DFT results

1. AsB5P2Sb2 in P1: rSCAN (remark: doubtful: it includes the strain energy of another functional's geometry) energy of formation 0.0 eV/atom
2. P4SiSnZn2 in I-4, Ge_Si defect, substitution level 1/5: r2SCAN-L (remark: doubtful: it includes the strain energy of another functional's geometry) substitution energy 0.4 eV
3. C4CoHgN4Se4 in I-4, B_C defect, 12.5% B doping: r2SCAN+rVV10 (remark: doubtful: the cell isn't fully relaxed) calculated widest gap near the Fermi level 0.754 eV, calculated gap between filled and empty levels 0.405 eV
4. Ag7AuCuSn2 in Cm: SG4 (remark: doubtful: it includes the strain energy of another functional's geometry) energy of formation 0.0 eV/atom
5. AsBi2In6Ti15 in Fmmm: PET-OMAD-S (machine-learned potential) shear modulus (Hill average) 41.78 GPa, Young's modulus (Hill average) 110.8 GPa, highest zone-centre vibration of the computed cell 253.3 cm⁻¹, energy of mixing from Ti5In2Bi and Ti5In2As in the I4/mmm structure 6.822 meV/atom, Poisson's ratio (Hill average) 0.327, longitudinal speed of sound in a polycrystal 4.688 km/s
6. CCrMoSi2Y2 in Cm, Mn_Cr defect, substitution level 1/4: PBEsol density of states within about 0.4 eV of the Fermi level 0.430 states/eV per atom, spin polarisation near the Fermi level 1.39 %, net spin moment of the cell 0.432 μB, largest spin moment on one atom 0.494 μB
7. Al2TaNbO8 in Cm: HSE06@PBE calculated widest gap near the Fermi level 5.657 eV, calculated gap between filled and empty levels 5.657 eV
8. Heusler Co2FeSi, Pt_Co defect, substitution level 1/16: PBEsol density of states within about 0.4 eV of the Fermi level 1.099 states/eV per atom, spin polarisation near the Fermi level -66.75 %, net spin moment of the cell 41.12 μB, largest spin moment on one atom 2.719 μB
9. Al7AsP2Sb4 in R3m, Pb_Al defect (site 3 of 7), substitution level 1/28: AM05 (remark: doubtful) net spin moment of the cell 0.270 μB, largest spin moment on one atom 0.029 μB
10. Al4As7Ga4P in R3, In_Al defect (site 2 of 2), substitution level 1/8: LDA (remark: doubtful: it includes the strain energy of another functional's geometry) substitution energy 0.6 eV
11. SSeTlY in P63mc, Te_Se defect, substitution level 1/8: HSE06 (remark: doubtful: it includes the strain energy of another functional's geometry) substitution energy 0.8 eV
12. CdO3SnZn in P21/m, neutral Cd_Sn defect, 24 atoms per supercell, pure elements as reference: HSE06+D3(BJ) (remark: doubtful: it includes the strain energy of another functional's geometry) defect formation energy 1.7 eV
13. Fe3Ni2Pt4 in C2/m: SevenNet-0 (machine-learned potential) bulk modulus 197 GPa
14. Ca2CdO3 (10-10) surface in P-3m1, film thickness 8.8 Å: HSE06 surface energy 1.9 J/m2
15. AuPt8 in Immm: PBEsol volume 15 Å³/atom
16. RuPSe in P21/c, (010) surface, 5.9 Å film: HSE06 electron affinity 4.5 eV